crystal  symmetry  functional  lattice parameter a [Å]  experiment
spinel nickel chromite  Fd-3m  revPBE  8.399  a = 8.32 Å (H1_1 (spinel type), diffraction)